r²SCAN predicts that orthorhombic KRh₂O₄ (#59) has a density ρ of 5.09 g/cc, an E_hull (compound itself excluded from the hull) of 1 meV per atom, a cohesive energy Ec of 4.49 eV/atom and a density of states at the Fermi level of 0.47 per eV per atom.

r²SCAN gives cubic MgTiOsIr (#216) a total magnetic moment per atom of 0.00 μ_B/atom.

r²SCAN predicts that tetragonal Y₅Rh₂Pd₁₃ (#123) has a modulus of rigidity (G) of 56 GPa and a modulus of elasticity of 149 GPa.

r²SCAN predicts that triclinic Y₇CmSi₈O₂₈ (#1) has a bulk modulus B of 114 GPa.

r²SCAN predicts that monoclinic Co₂Sn₅ (#15) has a modulus of rigidity (G) of 32 GPa and a modulus of elasticity of 85 GPa.

r²SCAN gives orthorhombic Cs₂Li₂CuGaSe₄ (#21) a theoretical band gap of 1.86 eV.

r²SCAN predicts that KSbO3-type Bi₃Mn₃O₁₁ has a bulk modulus B of 171 GPa.

r²SCAN gives orthorhombic LaNiCu (#62) a total magnetic moment per atom of 0.00 μ_B/atom.

HSE predicts that orthorhombic CsSr₄N₈ (#69) has a theoretical band gap of 0.00 eV.

r2SCAN+rVV10 gives trigonal NaAlSnP₂ (#156) a ΔHf of -0.49 eV/atom.

r²SCAN gives Ca2C3H3IBr3 (P-3) an atomic volume of 21.8 A^3/atom.

r2SCAN+rVV10 gives a (001)-oriented surface of tetragonal LiAl₂SbTe₂ (#119) an E_vac − E_VBM (semilocal DFT) of 3.98 eV and a semi-local DFT electron affinity (EA) of 2.35 eV.

HSE06+D3 gives monoclinic arsenic triselenide (#14) a ΔHf of -0.12 eV/atom. Measurements on it find a formation enthalpy of -102.5 kJ/mol (monoclinic, 298.15 K).

HSE predicts that rhombohedral indium oxide (#148) has a theoretical direct band gap of 2.58 eV and a theoretical band gap with SOC of 2.54 eV. In experiments on In2O3 (cubic, Ia-3), the band gap is 2.8 eV (direct).

r2SCAN+D4 predicts that hexagonal boron nitride (#190) has a density ρ of 2.24 g/cc and an E_hull (compound itself excluded from the hull) of 5 meV per atom. Experiment gives BN (cubic (zincblende), F-43m) a density of 3.5 g/cm³ (X-ray lattice constant).

HSE predicts that NaSn2I3Br2 (Cmcm) has a theoretical band gap of 1.90 eV.

r²SCAN gives a (011)-oriented surface of orthorhombic SrAu₂SnSe₄ (#20) a surface energy γ of 0.20 J m⁻².

r²SCAN predicts that tetragonal Ce₁₆Cu₂Zr₃O₄₀ (#87) has a total magnetic moment per atom of 0.00 μ_B/atom.

r²SCAN predicts that YZn2AuO4 (P-3m1) has an atomic volume of 13.9 A^3/atom.

r2SCAN+rVV10 predicts that orthorhombic CsLi₂TlSiO₄ (#46) has a density ρ of 5.65 g/cc, an E_hull (compound itself excluded from the hull) of 55 meV per atom and a cohesive energy Ec of 4.71 eV/atom.

r²SCAN predicts that the (121) surface of Ba12Zn12ZrTiS28 (I4/m) has a surface energy γ of 0.58 J m⁻².

HSE predicts that Y2Si3O3N4 (P21) has a theoretical band gap of 4.62 eV.

r²SCAN gives tetragonal IrOs₂O₆ (#136) a ΔHf of -1.04 eV/atom.

r²SCAN predicts that the (105) surface of SmRh2Ge2 (I4/mmm) has a surface energy γ of 1.37 J m⁻².

r²SCAN predicts that the (110) surface of Sc4WRu5 (P4/m) has a surface energy γ of 2.29 J m⁻².

r2SCAN+rVV10 gives triclinic Rb₃LiHf₁₁Te₂₄ (#2) an atomic volume of 34.1 A^3/atom.

r2SCAN+rVV10 predicts that orthorhombic Cd₉Te₇Se₂ (#36) has a bulk modulus B of 45 GPa.

r²SCAN predicts that cubic europium monoxide (#225) has a ΔHf of -3.03 eV/atom. Experimentally, EuO (Fm-3m) has a formation enthalpy of -590 kJ/mol.

r²SCAN predicts that TbFeSi2 (P21/m) has a bulk modulus B of 104 GPa.

r2SCAN+rVV10 gives orthorhombic BaYAgS₃ (#63) a density ρ of 4.96 g/cc, an E_hull (compound itself excluded from the hull) of -8 meV per atom and a cohesive energy Ec of 5.09 eV/atom.

r²SCAN gives a (010)-oriented surface of orthorhombic ScGaSiO₅ (#62) a surface energy γ of 0.73 J m⁻².

r²SCAN gives the (0001) surface of CuBe7Zn4 (R-3m) a ΔE_Cl* (r2SCAN) of -1.83 eV, a *OH adsorption energy ΔE from r2SCAN of -2.13 eV and a ΔE(Cl*) − ΔE(OH*) computed with r2SCAN of 0.29 eV.